According to r²SCAN, Mn2CoB2 (space group Cmmm) has an enthalpy of formation of -0.4 eV per atom.
According to r²SCAN+rVV10, triclinic TcZn15Sn16Sb16P16 (space group No. 1) has an enthalpy of formation of -0.1 eV per atom.
According to r²SCAN+rVV10, orthorhombic Sr5Al2F16 (space group No. 68) has an enthalpy of formation of -4.2 eV per atom.
At the r²SCAN+U level, double perovskite Ca2CrWO6 shows an enthalpy of formation of -2.8 eV per atom.
At the r²SCAN+rVV10 level, tetragonal Cu2TaPdTe4 (space group No. 111) shows an enthalpy of formation of -0.3 eV per atom.
According to r²SCAN+rVV10, monoclinic Tl2LaAg2Te4 (space group No. 12) has an enthalpy of formation of -0.7 eV per atom.
According to r²SCAN, orthorhombic FeScO3 (space group No. 62) has an enthalpy of formation of -2.7 eV per atom.
At the r²SCAN level, orthorhombic ordered FeGa0.5Al0.5 (space group No. 47) shows an enthalpy of formation of -0.1 eV per atom.
At the r²SCAN level, tetragonal MnPd6Bi (space group No. 123) shows an enthalpy of formation of -0.3 eV per atom.
At the r²SCAN+rVV10 level, orthorhombic Sr3Sb2O (space group No. 63) shows an enthalpy of formation of -1.7 eV per atom.
According to r²SCAN+rVV10, Ag2InTe3 (space group Imm2) has an enthalpy of formation of -0.2 eV per atom.
At the r²SCAN level, Mn3Ir5 (space group Cmmm) shows an enthalpy of formation of -0.3 eV per atom.
At the r²SCAN level, orthorhombic ordered VTe0.0625Se0.9375 (space group No. 42) shows an enthalpy of formation of -1.0 eV per atom.
According to r²SCAN, hexagonal LuSiB (space group No. 187) has an enthalpy of formation of -0.7 eV per atom.
According to r²SCAN+rVV10, Mg3CdS4 (space group I-42m) has an enthalpy of formation of -1.4 eV per atom.
At the LDA level, tetragonal SrAu2Ge2 (space group No. 139) shows an enthalpy of formation of -0.6 eV per atom.
At the r²SCANh level, monoclinic Sr8Hf7GeN16 (space group No. 12) (no spin) shows an enthalpy of formation of -1.4 eV per atom.
According to PBE0, NaAg7Au8F32 (space group I422) has an enthalpy of formation of -1.3 eV per atom.
According to r²SCAN, BaCuSb (space group P63/mmc) has an enthalpy of formation of -0.8 eV per atom.
According to r²SCAN, cubic ytterbium (space group No. 225) has an enthalpy of formation of 0.0 eV per atom.
At the r²SCAN+rVV10 level, cubic BaSrZrNbO6 (space group No. 216) shows an enthalpy of formation of -3.4 eV per atom.
At the r²SCAN level, orthorhombic yttrium disilicide (space group No. 63) shows an enthalpy of formation of -0.5 eV per atom.
According to r²SCAN, monoclinic HfW15B16 (space group No. 5) has an enthalpy of formation of -0.4 eV per atom.
At the r²SCAN level, rhombohedral ordered Sr0.8Ca0.2O (space group No. 166) shows an enthalpy of formation of -3.0 eV per atom.